Computed values

## a-Al2SiO5, reaction Al-O + H2O → Al-OH + H-O of one molecule with one Al-O bond, breaking one 1.92 Å bond, chosen for its low saddle-point energy, between an attacked Al with 5 O ligands and a leaving O linking 3 Al at 124° and 127° to the bond
r2SCAN+rVV10 results
remark: a learned potential made the glass; rough, as the saddle's unstable mode wasn't resolved; a higher saddle may lie on the way
transition-state ΔZPE with respect to the free molecule and the bare glass: 0.02 eV

## amorphous HfSiO4, reaction Si-O + H2 → Si-H + H-O of one molecule with one Si-O bond, at one 1.59 Å bond picked for a low transition state, with the attacked Si bonded to 4 O, and the leaving O to 1 Si and 1 Hf at an angle of 103° to the bond
r2SCAN+rVV10 results
remark: a learned potential made the glass; the attacked bond doesn't fully break
transition-state ΔZPE with respect to the free molecule and the bare glass: 0.11 eV

## otherwise H-covered 4H-SiC(000-1) with bilayer steps, reaction N2(g) → N2* (addition to dangling bonds; one N atom bonds to each site) at two neighbouring atoms of a step's edge (bare Si and bare Si), 2.62 nm² cell
r2SCAN+rVV10 results
remark: a structure isn't fully relaxed; its electronic state is in doubt
zero-point vibrational contribution to the energy of the activated complex, relative to the separated reactants: 0.02 eV
zero-point energy correction to the adsorption energy before reaction: 0.02 eV
difference in zero-point energy between the product and the separated reactants (product minus reactants): 0.08 eV

## a-SiO2, reaction Si-O + HCl → Si-Cl + H-O of one molecule with one Si-O bond, one site chosen for a low-lying TS, d(Si–O) = 1.63 Å, ∠Si–O–Si = 122°, 4 O on the attacked Si, 2 Si on the leaving O
r2SCAN+rVV10 results
remark: a learned potential made the glass; the highest of 2 saddles; rough, as the saddle's unstable mode wasn't resolved
transition-state ΔZPE with respect to the free molecule and the bare glass: 0.08 eV

## a-Ta2O5, reaction Ta-O + H2O → Ta-OH + H-O of one molecule with one Ta-O bond, scission of one 1.92 Å bond chosen for its low-energy product, with 6 O around the attacked tantalum and 2 Ta subtending 143° at the leaving oxygen
r2SCAN+rVV10 results
remark: a learned potential made the glass; the attacked bond doesn't fully break
transition-state ΔZPE with respect to the free molecule and the bare glass: 0.02 eV

## hydrogenated amorphous silicon carbonitride (SiCN:H) with 21% H (modelled as Si46N32C26H28), reaction Si-N + HF → Si-F + H-N of one molecule with one Si-N bond, at one 1.79 Å bond picked for a low product, with the attacked Si bonded to 1 H and 3 N, and the leaving N to 3 Si at angles of 89° and 120° to the bond
r2SCAN+rVV10 results
remark: the glass is a bond-switching model; this glass's gap and easiest reactions may be those of defects; the highest of 2 saddles
transition-state ΔZPE with respect to the free molecule and the bare glass: 0.04 eV

## amorphous Si36O75H6 cell representing SiO2 with one OH per six silicon atoms, reaction Si-OH + H2O → Si-OH + H2O of one molecule with one Si-OH bond, scissile bond 1.62 Å, one site picked for a low-lying TS, Si reaction center bound to 4 O, departing O bound to 1 H and 1 Si at 114° from the scissile bond
r2SCAN+rVV10 results
remark: the glass is a bond-switching model; the highest of 2 saddles
transition-state ΔZPE with respect to the free molecule and the bare glass: 0.02 eV

## H-covered Si(001)-2×1 with unrebonded SB steps, reaction Cl(g) + H* → HCl(g) (abstraction by a radical) at a surface Si atom at a step's edge, 4.73 nm² cell
r2SCAN+rVV10 results
remark: other bonds change too
zero-point vibrational contribution to the energy of the activated complex, relative to the separated reactants: -0.06 eV
ZPE(separated products) − ZPE(separated reactants): -0.03 eV

## amorphous Al2O3 with 7.2 OH/nm², reaction C3H7O* + H2 → iPrOH + H* at a full inhibitor layer of isopropanol (bound by iPrOH + OH* → C3H7O* + H2O; 3.6 per nm²), 1.11 nm² supercell
r2SCAN+rVV10 results
remark: one patch of a glass that a learned potential made; the slab has a lower form
zero-point energy of the transition state less that of the separated reactants: 0.14 eV

## BSG (Si30B8O72, B:Si = 4:15), reaction B-O + H2O → B-OH + H-O of one molecule with one B-O bond, B–O scission at a site chosen as representative, 1.37 Å bond, target B bound to 3 O, leaving-group O shared by 1 B and 1 Si with a bridging angle of 130°
r2SCAN+rVV10 results
remark: the glass is a bond-switching model
transition-state ΔZPE with respect to the free molecule and the bare glass: 0.00 eV
zero-point energy correction to the reaction energy (relative to the free gas and the empty glass): 0.12 eV

## hydrogenated silicon-rich silicon nitride (SRN, a-SiN:H, H atomic fraction 13%) represented by Si52N56H16, reaction Si-N + HF → Si-F + H-N of one molecule with one Si-N bond, one site selected as typical, initial bond length 1.75 Å, attacked Si linked to 1 H and 3 N, leaving-group N to 3 Si at 108° and 125° to the bond being broken
r2SCAN+rVV10 results
remark: the glass is a bond-switching model; the attacked bond doesn't fully break
transition-state ΔZPE with respect to the free molecule and the bare glass: 0.03 eV
zero-point energy correction to the reaction energy (relative to the free gas and the empty glass): 0.13 eV

## borophosphosilicate glass with three B and two P to 14 Si (modelled as Si28B6P4O75), reaction Si-O + H2O → Si-OH + H-O of one molecule with one Si-O bond, at one 1.61 Å bond picked as typical, with the attacked Si bonded to 4 O, and the leaving O to 2 Si at an angle of 144° to the bond
r2SCAN+rVV10 results
remark: the glass is a bond-switching model
transition-state ΔZPE with respect to the free molecule and the bare glass: 0.03 eV
zero-point energy correction to the reaction energy (relative to the free gas and the empty glass): 0.11 eV